cubic RuMoNb2 (Fm-3m, #225); DFT-r2SCAN; heat of formation: -0.3 eV atom⁻¹
rhombohedral Ga3Rh4Y (R-3m, #166); DFT-r2SCAN; heat of formation: -0.8 eV atom⁻¹
hexagonal ordered W0.875Mo0.125Se2 (P-6m2, #187); r2SCAN+rVV10; heat of formation: -0.6 eV atom⁻¹
rhombohedral Sr2CaP2O8 (R-3m, #166); DFT-r2SCAN; heat of formation: -3.1 eV atom⁻¹
orthorhombic CaGeN2 (P212121, #19); r2SCANh; heat of formation: -0.8 eV atom⁻¹
HfZr3O8 (I-42m); DFT-HSE06; heat of formation: -3.6 eV atom⁻¹
hexagonal InHf2N (P63/mmc, #194); DFT (LDA); heat of formation: -1.3 eV atom⁻¹
hexagonal Mo3Se4 (P63/m, #176); r2SCAN+rVV10; heat of formation: -0.5 eV atom⁻¹
hcp Y, no spin; DFT-r2SCAN; heat of formation: 0.0 eV atom⁻¹
rhombohedral Nb2Ti2C3 (R-3m, #166), no spin; DFT-r2SCAN; heat of formation: -0.7 eV atom⁻¹
triclinic BiMnO5As (P-1, #2); DFT-HSE06; heat of formation: -1.5 eV atom⁻¹
monoclinic Al24Ga7MnN32 (Cm, #8); DFT-r2SCAN; heat of formation: -1.4 eV atom⁻¹
triclinic Ga4PtMg3Ag8F28 (P1, #1); DFT-r2SCAN; heat of formation: -2.3 eV atom⁻¹
orthorhombic GaCoY (Pnma, #62); DFT-r2SCAN; heat of formation: -0.5 eV atom⁻¹
hexagonal Bi2Sc3Se (P63/mmc, #194); r2SCAN+rVV10; heat of formation: -1.1 eV atom⁻¹
orthorhombic ordered HoGe0.75Si0.25 (Pmm2, #25); DFT-r2SCAN; heat of formation: -0.9 eV atom⁻¹